Simulation summary

Rb<sub>2</sub>KAs in Fm-3m, no. 225 was studied in DFT-r2SCAN, where its electronic part of the relative permittivity (ε<sub>el</sub>) equals 5.86. NaAuTe in Cmcm, no. 63 was studied in DFT-HSE06, where its electronic part of the relative permittivity (ε<sub>el</sub>) equals 5.72, its frequency of the lowest-lying optic mode at the zone centre equals -18 cm⁻¹ and its wavenumber of the highest vibrational mode at the Brillouin zone center with TO–LO splitting equals 197 cm⁻¹. Li<sub>2</sub>MgCl<sub>4</sub> in Pc, no. 7 was studied in DFT-r2SCAN, where its electronic part of the relative permittivity (ε<sub>el</sub>) equals 2.35, its frequency of the lowest-lying optic mode at the zone centre equals 59 cm⁻¹ and its wavenumber of the highest vibrational mode at the Brillouin zone center with TO–LO splitting equals 426 cm⁻¹. MgNbC<sub>2</sub>O<sub>5</sub> in C2/m, no. 12 was studied in DFT-r2SCAN, where its electronic part of the relative permittivity (ε<sub>el</sub>) equals 3.56. CsNaAc<sub>2</sub>O<sub>4</sub> in R3m, no. 160 was studied in DFT-r2SCAN, where its electronic part of the relative permittivity (ε<sub>el</sub>) equals 3.53, its frequency of the lowest-lying optic mode at the zone centre equals 25 cm⁻¹, its wavenumber of the highest vibrational mode at the Brillouin zone center with TO–LO splitting equals 486 cm⁻¹, its mean infrared-active phonon frequency equals 154 cm⁻¹ and its ionic contribution to the static dielectric constant equals 12.7. Na<sub>2</sub>MgF<sub>4</sub> in Cmmm, no. 65 was studied in DFT-r2SCAN, where its electronic part of the relative permittivity (ε<sub>el</sub>) equals 1.73, its lowest optical phonon frequency equals 106 cm⁻¹, its wavenumber of the highest vibrational mode at the Brillouin zone center with TO–LO splitting equals 569 cm⁻¹ and its frequency ω for in-phase motion of sodium and its periodic copies equals 223 cm⁻¹. Cs<sub>3</sub>AsO<sub>4</sub> (cesium arsenate) in I-42m, no. 121 was studied in DFT-r2SCAN, where its electronic part of the relative permittivity (ε<sub>el</sub>) equals 2.72, its frequency of the lowest-lying optic mode at the zone centre equals -38 cm⁻¹ and its wavenumber of the highest vibrational mode at the Brillouin zone center with TO–LO splitting equals 807 cm⁻¹. TaPtIn in F-43m, no. 216 was studied in DFT-r2SCAN, where its electronic part of the relative permittivity (ε<sub>el</sub>) equals 19.55, its frequency of the lowest-lying optic mode at the zone centre equals 151 cm⁻¹ and its phonon ω<sub>max</sub> equals 202 cm⁻¹. KCl2F in R3m was studied in DFT-HSE06, where its electronic part of the relative permittivity (ε<sub>el</sub>) equals 2.17, its frequency of the lowest-lying optic mode at the zone centre equals 49 cm⁻¹ and its wavenumber of the highest vibrational mode at the Brillouin zone center with TO–LO splitting equals 477 cm⁻¹. Within DFT-r2SCAN, K<sub>2</sub>HfF<sub>6</sub> (potassium hexafluorohafnate) in C2/c, no. 15 is found to have an electronic part of the relative permittivity (ε<sub>el</sub>) of 2.22, a lowest optical phonon frequency of 53 cm⁻¹, a wavenumber of the highest vibrational mode at the Brillouin zone center with TO–LO splitting of 549 cm⁻¹, a maximum principal refractive index n<sub>max</sub> of 1.50 and a largest principal component of the Born dynamical charge on hafnium of 4.80 e. Within DFT-r2SCAN, Na<sub>3</sub>TaO<sub>4</sub> (sodium orthotantalate) in I-43m, no. 217 is found to have an electronic part of the relative permittivity (ε<sub>el</sub>) of 3.05, a frequency of the lowest-lying optic mode at the zone centre of 90 cm⁻¹ and a wavenumber of the highest vibrational mode at the Brillouin zone center with TO–LO splitting of 792 cm⁻¹. Within DFT-r2SCAN, KSbF<sub>6</sub> (potassium hexafluoroantimonate) in Ia-3, no. 206 is found to have an electronic part of the relative permittivity (ε<sub>el</sub>) of 1.95. Within DFT-r2SCAN, CaZn<sub>2</sub>P<sub>2</sub> in P-3m1, no. 164 is found to have an electronic part of the relative permittivity (ε<sub>el</sub>) of 9.65, a frequency of the lowest-lying optic mode at the zone centre of 92 cm⁻¹, a wavenumber of the highest vibrational mode at the Brillouin zone center with TO–LO splitting of 342 cm⁻¹ and a mean infrared-active phonon frequency of 234 cm⁻¹. Within DFT-r2SCAN, LiBeSnF<sub>7</sub> in P2<sub>1</sub>/c, no. 14 is found to have an electronic part of the relative permittivity (ε<sub>el</sub>) of 1.73. Zn<sub>2</sub>(TeO<sub>3</sub>)Cl<sub>2</sub> in Pccn, no. 56 was studied in DFT-r2SCAN, where its electronic part of the relative permittivity (ε<sub>el</sub>) equals 3.39. NbO<sub>2</sub>(OCN) in P2<sub>1</sub>/m, no. 11 was studied in DFT-r2SCAN, where its electronic part of the relative permittivity (ε<sub>el</sub>) equals 3.75.